{"compound": "LuSH", "space_group": "P63/mmc", "method": "DFT-PBEsol", "density [g/cm³]": 8.472, "mean distance to the nearest neighbour [Å]": 2.309, "lattice constant a [Å]": 3.611, "lattice constant c [Å]": 7.222, "mean distance from the Lu site to its 3 nearest neighbours [Å]": 2.085}
{"compound": "LaGa6Pd", "space_group": "P4/mmm", "method": "optB88-vdW", "volume [Å³/atom]": 20}